Simulation summary

With SCAN+rVV10, we obtain for Ca<sub>9</sub>Bi<sub>3</sub>N<sub>2</sub> (P-3m1) a density of states within about 0.4 eV of the Fermi level of 0.340 states/eV per atom.